Al$_{4}$Sc$_{2}$GaInO$_{12}$ (space group P$\bar{1}$) by DFT-r2SCAN (remark: doubtful: the cell and its end members may not have kept one structure) → formation energy referenced to the P21/c phases of InScAl$_{2}$O$_{6}$ and GaScAl$_{2}$O$_{6}$ 11.66 meV atom⁻¹